Calculated properties

Q: What does r2SCAN give for Mn2VTiAs4 (P2/m) (remark: metallic, and in good metals electrons carry most of the heat)?
A: The Pugh's ratio B/G is 1.49, the longitudinal sound velocity v_L is 5.17 km/s, the speed of sound (transverse waves) is 3.08 km/s, the v_m is 3.41 km/s, the Debye temperature is 392 K and the amorphous limit of the lattice thermal conductivity is 0.94 W/(m K).

Task: estimate the r2SCAN result for Sr3Au2 (R-3) (remark: metallic, and in good metals electrons carry most of the heat).
Answer: Pugh's ratio B/G 2.65, longitudinal sound velocity v_L 2.62 km/s, speed of sound (transverse waves) 1.31 km/s, v_m 1.47 km/s, Debye temperature 136 K and amorphous limit of the lattice thermal conductivity 0.28 W/(m K)

Q: What does r²SCAN+U+rVV10 give for CsMnCl3 (R-3m)?
A: The Pugh's ratio B/G is 1.80, the longitudinal sound velocity v_L is 3.48 km/s, the speed of sound (transverse waves) is 1.97 km/s, the v_m is 2.19 km/s, the Debye temperature is 216 K and the amorphous limit of the lattice thermal conductivity is 0.45 W/(m K).

Q: What does r2SCAN give for MgNi4Zn (F-43m) (remark: metallic, and in good metals electrons carry most of the heat)?
A: The Pugh's ratio B/G is 2.32, the longitudinal sound velocity v_L is 5.78 km/s, the speed of sound (transverse waves) is 3.02 km/s, the v_m is 3.38 km/s, the Debye temperature is 437 K and the amorphous limit of the lattice thermal conductivity is 1.2 W/(m K).

Task: estimate the r2SCAN result for hexagonal La2O2S.
Answer: Pugh's ratio B/G 1.98, longitudinal sound velocity v_L 5.53 km/s, speed of sound (transverse waves) 3.04 km/s, v_m 3.38 km/s, Debye temperature 372 K and amorphous limit of the lattice thermal conductivity 0.88 W/(m K)

Q: What does r2SCAN give for In3GaO6 (Ia-3)?
A: The Pugh's ratio B/G is 2.46, the longitudinal sound velocity v_L is 6.28 km/s, the speed of sound (transverse waves) is 3.22 km/s, the v_m is 3.61 km/s, the Debye temperature is 466 K and the amorphous limit of the lattice thermal conductivity is 1.3 W/(m K).

Task: estimate the r2SCAN result for InAuMgCa (Cmc21) (remark: metallic, and in good metals electrons carry most of the heat).
Answer: Pugh's ratio B/G 2.12, longitudinal sound velocity v_L 3.73 km/s, speed of sound (transverse waves) 2.01 km/s, v_m 2.24 km/s, Debye temperature 233 K and amorphous limit of the lattice thermal conductivity 0.53 W/(m K)

Task: estimate the r2SCAN result for Ba3Hg10In (Immm) (remark: metallic, and in good metals electrons carry most of the heat).
Answer: Pugh's ratio B/G 3.67, longitudinal sound velocity v_L 2.16 km/s, speed of sound (transverse waves) 0.97 km/s, v_m 1.09 km/s, Debye temperature 106 K and amorphous limit of the lattice thermal conductivity 0.24 W/(m K)

Task: estimate the r²SCAN+U result for MnMg2O4 (P4122).
Answer: Pugh's ratio B/G 2.08, longitudinal sound velocity v_L 8.38 km/s, speed of sound (transverse waves) 4.54 km/s, v_m 5.07 km/s, Debye temperature 694 K and amorphous limit of the lattice thermal conductivity 2.1 W/(m K)

Task: estimate the r2SCAN result for AgSr5 (P4/mmm) (remark: metallic, and in good metals electrons carry most of the heat).
Answer: Pugh's ratio B/G 2.41, longitudinal sound velocity v_L 2.72 km/s, speed of sound (transverse waves) 1.41 km/s, v_m 1.57 km/s, Debye temperature 130 K and amorphous limit of the lattice thermal conductivity 0.24 W/(m K)

Task: estimate the r2SCAN result for ZrTiRh2 (Cmcm) (remark: metallic, and in good metals electrons carry most of the heat).
Answer: Pugh's ratio B/G 3.17, longitudinal sound velocity v_L 5.49 km/s, speed of sound (transverse waves) 2.59 km/s, v_m 2.91 km/s, Debye temperature 341 K and amorphous limit of the lattice thermal conductivity 0.92 W/(m K)

Q: What does r2SCAN give for CaGeN2 (I-42d)?
A: The Pugh's ratio B/G is 2.30, the longitudinal sound velocity v_L is 6.69 km/s, the speed of sound (transverse waves) is 3.51 km/s, the v_m is 3.92 km/s, the Debye temperature is 495 K and the amorphous limit of the lattice thermal conductivity is 1.4 W/(m K).

Task: estimate the r2SCAN result for Cd2PdLa (Cmcm) (remark: metallic, and in good metals electrons carry most of the heat).
Answer: Pugh's ratio B/G 2.70, longitudinal sound velocity v_L 3.66 km/s, speed of sound (transverse waves) 1.82 km/s, v_m 2.04 km/s, Debye temperature 213 K and amorphous limit of the lattice thermal conductivity 0.50 W/(m K)

Q: What does r2SCAN give for CuTi3C (Cmcm) (remark: metallic, and in good metals electrons carry most of the heat)?
A: The Pugh's ratio B/G is 1.91, the longitudinal sound velocity v_L is 7.11 km/s, the speed of sound (transverse waves) is 3.95 km/s, the v_m is 4.40 km/s, the Debye temperature is 550 K and the amorphous limit of the lattice thermal conductivity is 1.5 W/(m K).

Task: estimate the r2SCAN result for Ag2SbAsSe4 (Imma) (remark: metallic, and in good metals electrons carry most of the heat).
Answer: Pugh's ratio B/G 2.82, longitudinal sound velocity v_L 3.84 km/s, speed of sound (transverse waves) 1.89 km/s, v_m 2.12 km/s, Debye temperature 223 K and amorphous limit of the lattice thermal conductivity 0.53 W/(m K)

Task: estimate the r2SCAN result for Al4Ta2Y (I4/mmm) (remark: metallic, and in good metals electrons carry most of the heat).
Answer: Pugh's ratio B/G 1.44, longitudinal sound velocity v_L 5.87 km/s, speed of sound (transverse waves) 3.53 km/s, v_m 3.90 km/s, Debye temperature 441 K and amorphous limit of the lattice thermal conductivity 1.0 W/(m K)

Task: estimate the r2SCAN result for NiCa2Ge3 (Fmmm) (remark: metallic, and in good metals electrons carry most of the heat).
Answer: Pugh's ratio B/G 1.54, longitudinal sound velocity v_L 5.14 km/s, speed of sound (transverse waves) 3.03 km/s, v_m 3.36 km/s, Debye temperature 362 K and amorphous limit of the lattice thermal conductivity 0.82 W/(m K)

Task: estimate the r2SCAN result for Ni9MnV2 (P4/mmm) (remark: metallic, and in good metals electrons carry most of the heat).
Answer: Pugh's ratio B/G 2.02, longitudinal sound velocity v_L 6.48 km/s, speed of sound (transverse waves) 3.54 km/s, v_m 3.95 km/s, Debye temperature 529 K and amorphous limit of the lattice thermal conductivity 1.5 W/(m K)

Task: estimate the r2SCAN result for Zr2As2TeSe (Imm2) (remark: metallic, and in good metals electrons carry most of the heat).
Answer: Pugh's ratio B/G 1.46, longitudinal sound velocity v_L 5.10 km/s, speed of sound (transverse waves) 3.05 km/s, v_m 3.38 km/s, Debye temperature 359 K and amorphous limit of the lattice thermal conductivity 0.80 W/(m K)

Task: estimate the r2SCAN result for Ir3RuLa2 (P63/mmc) (remark: metallic, and in good metals electrons carry most of the heat).
Answer: Pugh's ratio B/G 3.07, longitudinal sound velocity v_L 4.27 km/s, speed of sound (transverse waves) 2.04 km/s, v_m 2.29 km/s, Debye temperature 256 K and amorphous limit of the lattice thermal conductivity 0.65 W/(m K)

Task: estimate the r²SCAN+rVV10 result for Al2Cs3P3 (P21/m).
Answer: Pugh's ratio B/G 1.63, longitudinal sound velocity v_L 3.61 km/s, speed of sound (transverse waves) 2.10 km/s, v_m 2.33 km/s, Debye temperature 225 K and amorphous limit of the lattice thermal conductivity 0.46 W/(m K)

Task: estimate the r²SCAN+rVV10 result for C15H11NO4 (P-1).
Answer: Pugh's ratio B/G 2.38, longitudinal sound velocity v_L 3.83 km/s, speed of sound (transverse waves) 1.99 km/s, v_m 2.22 km/s, Debye temperature 317 K and amorphous limit of the lattice thermal conductivity 0.99 W/(m K)

Task: estimate the r²SCAN+rVV10 result for YSe2S (Cmcm) (remark: metallic, and in good metals electrons carry most of the heat).
Answer: Pugh's ratio B/G 1.78, longitudinal sound velocity v_L 4.47 km/s, speed of sound (transverse waves) 2.53 km/s, v_m 2.81 km/s, Debye temperature 300 K and amorphous limit of the lattice thermal conductivity 0.68 W/(m K)

Task: estimate the r²SCAN+rVV10 result for Al2Te2BrCl (Cm).
Answer: Pugh's ratio B/G 1.71, longitudinal sound velocity v_L 2.57 km/s, speed of sound (transverse waves) 1.48 km/s, v_m 1.64 km/s, Debye temperature 154 K and amorphous limit of the lattice thermal conductivity 0.31 W/(m K)

Q: What does r²SCAN+rVV10 give for BiCa2BaAs (P4mm)?
A: The Pugh's ratio B/G is 2.64, the longitudinal sound velocity v_L is 3.11 km/s, the speed of sound (transverse waves) is 1.56 km/s, the v_m is 1.75 km/s, the Debye temperature is 152 K and the amorphous limit of the lattice thermal conductivity is 0.30 W/(m K).

Task: estimate the r2SCAN result for HfZrTiNi2Pd2As4 (Pm) (remark: metallic, and in good metals electrons carry most of the heat).
Answer: Pugh's ratio B/G 2.31, longitudinal sound velocity v_L 5.09 km/s, speed of sound (transverse waves) 2.67 km/s, v_m 2.99 km/s, Debye temperature 348 K and amorphous limit of the lattice thermal conductivity 0.89 W/(m K)

Task: estimate the r2SCAN result for Zn5Ni2Ca (Immm) (remark: metallic, and in good metals electrons carry most of the heat).
Answer: Pugh's ratio B/G 2.46, longitudinal sound velocity v_L 4.11 km/s, speed of sound (transverse waves) 2.11 km/s, v_m 2.36 km/s, Debye temperature 279 K and amorphous limit of the lattice thermal conductivity 0.73 W/(m K)

Q: What does r2SCAN give for gamma-V2Cu2O7?
A: The Pugh's ratio B/G is 1.99, the longitudinal sound velocity v_L is 5.53 km/s, the speed of sound (transverse waves) is 3.03 km/s, the v_m is 3.38 km/s, the Debye temperature is 438 K and the amorphous limit of the lattice thermal conductivity is 1.2 W/(m K).

Q: What does r²SCAN+rVV10 give for C6H2KN3O7 (P21/m)?
A: The Pugh's ratio B/G is 3.42, the longitudinal sound velocity v_L is 3.87 km/s, the speed of sound (transverse waves) is 1.77 km/s, the v_m is 2.00 km/s, the Debye temperature is 267 K and the amorphous limit of the lattice thermal conductivity is 0.83 W/(m K).

Task: estimate the r²SCAN+U result for PrMnGeO5 (P-1).
Answer: Pugh's ratio B/G 2.19, longitudinal sound velocity v_L 6.03 km/s, speed of sound (transverse waves) 3.21 km/s, v_m 3.59 km/s, Debye temperature 460 K and amorphous limit of the lattice thermal conductivity 1.3 W/(m K)

Q: What does r2SCAN give for InPtZr (P-62c) (remark: metallic, and in good metals electrons carry most of the heat)?
A: The Pugh's ratio B/G is 2.13, the longitudinal sound velocity v_L is 4.66 km/s, the speed of sound (transverse waves) is 2.51 km/s, the v_m is 2.80 km/s, the Debye temperature is 310 K and the amorphous limit of the lattice thermal conductivity is 0.74 W/(m K).

Q: What does r2SCAN give for Pt3Pd2Mg2 (C2/m) (remark: metallic, and in good metals electrons carry most of the heat)?
A: The Pugh's ratio B/G is 2.72, the longitudinal sound velocity v_L is 4.33 km/s, the speed of sound (transverse waves) is 2.15 km/s, the v_m is 2.41 km/s, the Debye temperature is 289 K and the amorphous limit of the lattice thermal conductivity is 0.78 W/(m K).